Calculations on PdNb2S6 (space group C2/m, No. 12) with r2SCAN+rVV10 yield a ⟨σ_abs⟩/V over the 700–1350 nm band for a small sphere in H₂O of 3.8 μm² per μm³ and a ⟨σ_abs⟩/V over the 400–700 nm band for a small sphere in H₂O of 7.6 μm² per μm³.
Calculations on ScRu3C (space group Pm-3m, No. 221) with r2SCAN yield a ⟨σ_abs⟩/V over the 700–1350 nm band for a small sphere in H₂O of 6.0 μm² per μm³ and a ⟨σ_abs⟩/V over the 400–700 nm band for a small sphere in H₂O of 5.7 μm² per μm³.